Computed values

Crystal  Symmetry  System  Method  Remark  Result
YNiSi  I41md  Co substituting for Ni, 1 in 10  r2SCAN meta-GGA  -  density of electronic states g(E) within roughly 0.4 eV on either side of the Fermi level 0.687 states/eV per atom
BaAu4In6  P-6m2  neutral Au vacancy (8-fold site), 33-atom cell  DFT (PBEsol)  -  density of electronic states g(E) within roughly 0.4 eV on either side of the Fermi level 0.375 states/eV per atom
Nb-Co-Al compound NbCoAl  Amm2  neutral Al-on-Co antisite defect (site 2 of 3), 36-atom supercell  r2SCAN meta-GGA  -  density of electronic states g(E) within roughly 0.4 eV on either side of the Fermi level 0.812 states/eV per atom
Mn-Ni compound Mn$_{3}$Ni  Fmmm  Co on the Ni site, sublattice concentration 1/8  DFT (PBEsol)  doubtful  density of electronic states g(E) within roughly 0.4 eV on either side of the Fermi level 1.027 states/eV per atom; spin polarization around the Fermi energy 13.11 %; M$_{tot}$ per cell 8.836 μ_B; max. atomic spin moment m$_{s}$ 1.712 μ_B
V-Cr-Pd compound VCrPd$_{14}$  P4/mmm  neutral vanadium-on-Pd antisite defect (site 3 of 5), 32-atom supercell  TASK  -  density of electronic states g(E) within roughly 0.4 eV on either side of the Fermi level 1.005 states/eV per atom; spin polarization around the Fermi energy 45.33 %; M$_{tot}$ per cell 10.71 μ_B; max. atomic spin moment m$_{s}$ 3.711 μ_B
Sc$_{10}$Ge$_{3}$Te$_{3}$  P$\bar{6}$2m  Bi on the Sc site (next to 3 Ge, 10 Sc and 2 Te), sublattice concentration 1/20  HSE06 hybrid DFT  -  density of electronic states g(E) within roughly 0.4 eV on either side of the Fermi level 0.589 states/eV per atom
Nb-Cr-Ru-Pd compound Nb$_{5}$CrRuPd  Pmm2  -  DFT (PBEsol)  -  density of electronic states g(E) within roughly 0.4 eV on either side of the Fermi level 0.911 states/eV per atom; spin polarization around the Fermi energy 2.52 %; max. atomic spin moment m$_{s}$ 1.391 μ_B; enthalpy of mixing ΔH$_{mix}$ from the Pm$\bar{3}$ end members Cr$_{6}$RuPd and Nb$_{6}$RuPd 34.88 meV atom⁻¹
beta-niobium subcarbide  -  Sn on the Nb site, sublattice concentration 1/18  HSE06 hybrid DFT  doubtful: the average over energy may be far from the value at the Fermi level itself, and can even change the other way  density of electronic states g(E) within roughly 0.4 eV on either side of the Fermi level 0.344 states/eV per atom